{"compound": "TlAgHgSe₃", "space_group": "Cm, #8", "method": "r2SCAN+rVV10", "total magnetic moment per atom [μ_B/atom]": 0.00}
{"compound": "nordenskiöldine (CaSn(BO₃)₂)", "method": "HSE06", "total magnetic moment per atom [μ_B/atom]": 0.00}
{"compound": "NaScSi2O6", "space_group": "C2/c", "method": "HSE06", "total magnetic moment per atom [μ_B/atom]": 0.00}
{"compound": "ZrCd", "space_group": "P4/nmm, #129", "method": "r²SCAN", "total magnetic moment per atom [μ_B/atom]": 0.00}